- CuBSe2(101)/BeSe(110) interface: r2SCAN+rVV10 with HSE06 band edges valence band offset of CuBSe2 with respect to BeSe 1.37 eV, conduction band offset of CuBSe2 with respect to BeSe 0.38 eV
- In in place of Si at the interface of NiSi(001) on Si(001), 1.12×10¹⁴ per cm²: HSE (remark: the contact is strongly strained; an idealized interface; the same calculation in r2SCAN failed its lab check) energy on the substitutional site in the interior of Si relative to the main interface site 1.75 eV, energy difference ΔE (substitutional site in the 3rd Si atomic plane minus main interfacial site) 0.93 eV, total energy with the impurity replacing Si in the first atomic layer of Si minus that with it at the main interface site 0.00 eV, interfacial interstitial energy relative to the main interface site -0.18 eV, site energy when replacing silicon in the second atomic layer of NiSi, with the main interface site taken as zero 0.04 eV, substitutional impurity energy on the silicon site in the bulk region of NiSi, referenced to the principal interface site 1.06 eV
- 3C-SiC(001)/Ni2In3 interface: r²SCAN γ_int 1.85 J/m2
- ZnO(10-10)/PdSn4 interface: r2SCAN with HSE06 band edges (remark: this method failed its lab check) electron Schottky barrier -0.14 eV, hole Schottky barrier 2.64 eV